Simulation summary

crystal; symmetry; case; method; remark; result
Pt2ScSn; P6_3/mmc, #194; zinc dopant on a tin site (Zn_Sn), 1 in every 8 substituted; HSE; -; density of electronic states g(E) within roughly 0.4 eV on either side of the Fermi level 0.369 states/eV per atom
Au4InP10; R3m; neutral N interstitial, 30-atom cell; vdW-DF-C09; -; density of electronic states g(E) within roughly 0.4 eV on either side of the Fermi level 0.235 states/eV per atom
Pt2CuGa; P4/mmm; Au substituting for Pt, 25% Au; MS-B86bl; -; density of electronic states g(E) within roughly 0.4 eV on either side of the Fermi level 0.257 states/eV per atom
Ge4NiPd3; Pm, #6; arsenic dopant on a germanium site (As_Ge) (next to 2 Ge, 2 Ni and 4 Pd), 1 in every 16 substituted; HSE; -; density of electronic states g(E) within roughly 0.4 eV on either side of the Fermi level 0.248 states/eV per atom
AgBa2Mg3; R-3m, #166; neutral magnesium vacancy defect (v_Mg), 24 atoms/cell; HSE; -; density of electronic states g(E) within roughly 0.4 eV on either side of the Fermi level 0.742 states/eV per atom
Ge5Sn; Pmm2, #25; neutral tin vacancy defect (v_Sn), 24 atoms/cell; vdW-DF3-opt1; -; density of electronic states g(E) within roughly 0.4 eV on either side of the Fermi level 0.258 states/eV per atom
Ni7Sn; Fm-3m, #225; manganese dopant on a nickel site (Mn_Ni) (next to 12 Ni), 1 in every 28 substituted; MVS; -; "density of electronic states g(E) within roughly 0.4 eV on either side of the Fermi level 1.051 states/eV per atom; DOS spin polarization near EF -67.08 %; largest local magnetic moment (spin contribution) 3.632 μ_B"
C3Mo2NbW3; P3m1, #156; neutral carbon interstitial (C_i), 36 atoms/cell; rev-vdW-DF2; -; density of electronic states g(E) within roughly 0.4 eV on either side of the Fermi level 0.462 states/eV per atom
Hf4SnC2Bi; P-6m2; neutral O interstitial, 32-atom cell; r²SCAN; -; density of electronic states g(E) within roughly 0.4 eV on either side of the Fermi level 0.347 states/eV per atom
tin monosulfide (SnS); Amm2, #38; aluminum dopant on a tin site (Al_Sn) (4-fold site), 16.7% Al doping; r²SCAN; doubtful: the cells may differ in a second way, such as a distortion that only some of them made, so their differences needn't come from the stated change; density of electronic states g(E) within roughly 0.4 eV on either side of the Fermi level 0.198 states/eV per atom
ordered Zr0.5Ti0.5Se2; P2/m, #10; calcium dopant on a titanium site (Ca_Ti), 1 in every 4 substituted; r2SCAN+rVV10; -; density of electronic states g(E) within roughly 0.4 eV on either side of the Fermi level 0.316 states/eV per atom
HfNb2WN2; P4mm; -; r²SCAN; -; density of electronic states g(E) within roughly 0.4 eV on either side of the Fermi level 0.632 states/eV per atom
B4LaRu4; P4_2/n, #86; calcium dopant on a lanthanum site (Ca_La), 1 in every 4 substituted; vdW-DF2; -; density of electronic states g(E) within roughly 0.4 eV on either side of the Fermi level 0.587 states/eV per atom
Ir8LaMo23; I-4m2, #119; -; HSE; doubtful: the cell's symmetry or starting geometry may have kept it from a lower structure; density of electronic states g(E) within roughly 0.4 eV on either side of the Fermi level 0.893 states/eV per atom
palladium silicide (Pd2Si); Fm-3m, #225; gallium dopant on a silicon site (Ga_Si), 1 in every 8 substituted; MS-B86bl; -; density of electronic states g(E) within roughly 0.4 eV on either side of the Fermi level 0.434 states/eV per atom
RhPd3As8; R-3; In substituting for Pd, 1 in 6; GGA-PBEsol; -; density of electronic states g(E) within roughly 0.4 eV on either side of the Fermi level 0.339 states/eV per atom
IrNb3; Pm-3n, #223; -; BEEF-vdW; -; density of electronic states g(E) within roughly 0.4 eV on either side of the Fermi level 0.780 states/eV per atom
6H-BaFeO3; P6_3/mmc, #194; calcium dopant on a barium site (Ca_Ba) (site 2 of 2), 1 in every 6 substituted; r2SCAN+rVV10; -; "density of electronic states g(E) within roughly 0.4 eV on either side of the Fermi level 0.228 states/eV per atom; DOS spin polarization near EF -92.33 %; total magnetic moment per cell 20 μ_B; largest local magnetic moment (spin contribution) 3.748 μ_B"
Hf3Zr2S8Te2; P-3m1; -; rVV10; -; density of electronic states g(E) within roughly 0.4 eV on either side of the Fermi level 0.239 states/eV per atom
copper(I) telluride (Cu2Te); C2/m, #12; neutral tellurium interstitial (Te_i), 24 atoms/cell; HSE06+D3(BJ); -; density of electronic states g(E) within roughly 0.4 eV on either side of the Fermi level 0.198 states/eV per atom
NbS3Se5W3; Pm, #6; neutral niobium interstitial (Nb_i), 24 atoms/cell; HSE; doubtful: the cells may differ in a second way, such as a distortion that only some of them made, so their differences needn't come from the stated change; density of electronic states g(E) within roughly 0.4 eV on either side of the Fermi level 0.210 states/eV per atom
Eu2GeSi3Zn4; Amm2, #38; -; PBEsol+D3(BJ)+U; -; "density of electronic states g(E) within roughly 0.4 eV on either side of the Fermi level 0.283 states/eV per atom; DOS spin polarization near EF 13.47 %; largest local magnetic moment (spin contribution) 6.715 μ_B"
AgRh2Zr2; P4/mbm, #127; titanium dopant on a zirconium site (Ti_Zr), 1 in every 12 substituted; r2SCAN+SOC; -; density of electronic states g(E) within roughly 0.4 eV on either side of the Fermi level 0.638 states/eV per atom
Nb2V3Rh; P63/mmc; Ta substituting for Nb, 1 in 12; HSE; -; density of electronic states g(E) within roughly 0.4 eV on either side of the Fermi level 0.689 states/eV per atom
NiV7; Im-3m, #229; neutral nickel vacancy defect (Va_Ni), 32 atoms/cell; LDA; -; density of electronic states g(E) within roughly 0.4 eV on either side of the Fermi level 1.340 states/eV per atom
MgZnSn; Cmc21; -; r2SCAN+SOC; doubtful; density of electronic states g(E) within roughly 0.4 eV on either side of the Fermi level 0.212 states/eV per atom
AgPd8; C2/m, #12; -; GGA-PBEsol; -; density of electronic states g(E) within roughly 0.4 eV on either side of the Fermi level 1.617 states/eV per atom
NiSb2Ti3Zr3; P31m, #157; neutral titanium vacancy defect (v_Ti), 27 atoms/cell; HSEsol; -; density of electronic states g(E) within roughly 0.4 eV on either side of the Fermi level 0.608 states/eV per atom
InMg2N; R-3m, #166; neutral magnesium-on-indium antisite (Mg_In), 28 atoms/cell; SOGGA; -; density of electronic states g(E) within roughly 0.4 eV on either side of the Fermi level 0.254 states/eV per atom
L12 Ni3Sn; Pm-3m; Hf substituting for Sn, 1 in 8; AM05; -; density of electronic states g(E) within roughly 0.4 eV on either side of the Fermi level 0.820 states/eV per atom
AlIrNiY2; Imm2, #44; neutral nickel vacancy defect (v_Ni), 30 atoms/cell; GGA-PBEsol; -; density of electronic states g(E) within roughly 0.4 eV on either side of the Fermi level 0.754 states/eV per atom
MgCu2O3; Pmmn; F substituting for O (4-fold site), 1 in 24; HSE; doubtful: the cell isn't fully relaxed; density of electronic states g(E) within roughly 0.4 eV on either side of the Fermi level 0.239 states/eV per atom